Calculated properties

According to PET-OMAD-S (machine-learned potential), HfPt₇ (space group Fm-3m, #225) has a Hill shear modulus of 79.57 GPa, an E_Hill of 215.9 GPa, an elastic constant C11 of 321.6 GPa, an elastic constant C12 of 216.2 GPa, an elastic constant C44 of 104.9 GPa and a ν_VRH of 0.357. At the PET-OMat-S (machine-learned potential) level, Fe₄CoPdAu₂ (space group I4/mmm, #139) shows a Hill shear modulus of 52.19 GPa, an E_Hill of 139.3 GPa, an elastic constant C11 of 178.0 GPa, an elastic constant C12 of 119.9 GPa, an elastic constant C13 of 118.1 GPa and an elastic constant C33 of 194.0 GPa. At the rigid-ion Morse (force field) level, NiGeO3 (space group R32) (R32 order with 88% unlike pairs) (remark: not the ground state) shows a Hill shear modulus of 111.8 GPa, an E_Hill of 289.1 GPa, a highest zone-center phonon frequency of the computed cell of 884.0 cm-1, an energy difference ΔE with respect to the R-3 arrangement having 25% dissimilar-atom pairs of 31.09 meV per atom, a ν_VRH of 0.293 and a polycrystalline longitudinal elastic wave velocity vl of 7.835 km s⁻¹. At the DFT-r2SCAN level, ordered LiTaSe₀.₅Te₁.₅ (space group P3m1, #156) (pressurized to 4 GPa) shows a Hill shear modulus of 48.65 GPa, an E_Hill of 120.8 GPa, an elastic constant C11 of 154.2 GPa, an elastic constant C12 of 42.25 GPa and an elastic constant C13 of 49.44 GPa. According to PET-OMAD-S (machine-learned potential), Li2CaPbCl6 (space group R3) has a Hill shear modulus of 11.21 GPa, an E_Hill of 29.11 GPa, an elastic constant C11 of 42.55 GPa, an elastic constant C12 of 21.54 GPa, an elastic constant C13 of 15.66 GPa and an elastic constant C33 of 30.91 GPa. According to PET-OMat-S (machine-learned potential), Zr2Ti2Zn (space group Cmmm) (on the lattice of Zr2Ti2Ag) has a Hill shear modulus of 23.11 GPa, an E_Hill of 63.11 GPa, a ν_VRH of 0.365, a polycrystalline longitudinal elastic wave velocity vl of 4.342 km s⁻¹, a shear sound speed (polycrystalline) of 1.999 km s⁻¹ and a Debye temperature from elastic constants of 248.2 K. At the DFT-PBEsol level, Al₄NP₂As (space group Pm, #6) (constrained to the Ga₄NP₂As lattice) shows a Hill shear modulus of 47.83 GPa, an E_Hill of 121.9 GPa, a ν_VRH of 0.275, a polycrystalline longitudinal elastic wave velocity vl of 7.215 km s⁻¹, a shear sound speed (polycrystalline) of 4.022 km s⁻¹ and a Debye temperature from elastic constants of 507.2 K. According to DFT-PBEsol, K2YBiS4 (space group P2/m) has a Hill shear modulus of 27.07 GPa, an E_Hill of 67.53 GPa, a ν_VRH of 0.247, a polycrystalline longitudinal elastic wave velocity vl of 4.462 km s⁻¹ and a shear sound speed (polycrystalline) of 2.585 km s⁻¹. According to DFT-PBEsol, LiVOsSn (space group F-43m) has a Hill shear modulus of 62.30 GPa, an E_Hill of 167.1 GPa, an elastic constant C11 of 236.0 GPa, an elastic constant C12 of 144.3 GPa, an elastic constant C44 of 76.52 GPa and a ν_VRH of 0.341. According to PET-OMAD-S (machine-learned potential), CuHg₂InSe₄ (space group Cm, #8) has a Hill shear modulus of 16.04 GPa, an E_Hill of 43.62 GPa, a ν_VRH of 0.359, a polycrystalline longitudinal elastic wave velocity vl of 3.215 km s⁻¹, a shear sound speed (polycrystalline) of 1.506 km s⁻¹ and a Debye temperature from elastic constants of 169.8 K. According to PET-OMAD-S (machine-learned potential), Li₂HgSiSe₄ (space group Ama2, #40) has a Hill shear modulus of 12.18 GPa, an E_Hill of 32.65 GPa, a highest zone-center phonon frequency of the computed cell of 459.4 cm-1, a ΔE vs. I-42m order of 2.872 meV per atom, a ν_VRH of 0.340 and a polycrystalline longitudinal elastic wave velocity vl of 3.217 km s⁻¹. According to PET-OMat-S (machine-learned potential), HfWO₄ (space group P4/nmm, #129) has a Hill shear modulus of 130.5 GPa, an E_Hill of 333.4 GPa, a ν_VRH of 0.277, a polycrystalline longitudinal elastic wave velocity vl of 6.228 km s⁻¹, a shear sound speed (polycrystalline) of 3.458 km s⁻¹ and a Debye temperature from elastic constants of 518.6 K. At the PET-MAD-S 1.6 (machine-learned potential) level, FrNa₂Ag₃Sb₂ (space group R-3m, #166) shows a Hill shear modulus of 10.47 GPa, an E_Hill of 26.43 GPa, an elastic constant C11 of 38.04 GPa, an elastic constant C12 of 16.63 GPa, an elastic constant C13 of 13.83 GPa and an elastic constant C33 of 17.60 GPa. According to MEAM (force field), MnCo2Ni5 (space group Cmmm) has a Hill shear modulus of 82.85 GPa, an E_Hill of 216.9 GPa, a ν_VRH of 0.309, a polycrystalline longitudinal elastic wave velocity vl of 5.872 km s⁻¹, a shear sound speed (polycrystalline) of 3.086 km s⁻¹ and a Debye temperature from elastic constants of 460.2 K. According to MACE-MPA-0 (machine-learned potential), LaZn₂Si₂N (space group P4/mmm, #123) has a Hill shear modulus of 38.53 GPa, an E_Hill of 103.6 GPa, an elastic constant C11 of 141.4 GPa, an elastic constant C12 of 105.5 GPa, an elastic constant C13 of 85.21 GPa and an elastic constant C33 of 161.3 GPa. According to PET-MAD-S 1.6 (machine-learned potential), selenium (space group Pm-3m, #221) has a Hill shear modulus of 17.25 GPa, an E_Hill of 47.98 GPa, a ν_VRH of 0.391, a polycrystalline longitudinal elastic wave velocity vl of 4.049 km s⁻¹, a shear sound speed (polycrystalline) of 1.714 km s⁻¹ and a Debye temperature from elastic constants of 204.9 K. Experiment gives Se (P3121) a shear modulus of 9 GPa. Experiment gives Se (amorphous) a Young's modulus of 10.3 GPa (293 K), a Poisson's ratio of 0.33, a longitudinal speed of sound of 1.84 km/s (290 K) and a transverse speed of sound of 0.96 km/s (290 K). Experiment gives Se (trigonal, P3121) a Debye temperature of 151 K (calorimetric).